Formula  Symmetry  Functional  Remark  Energy of mixing ΔE_mix (reference states: Ti₄N and Ti₄C, both in space group Pm3̄m) [meV per atom]
Ti₈CN  Fm3̄m  DFT (LDA)  doubtful: it includes the strain energy of another functional's geometry  -4.471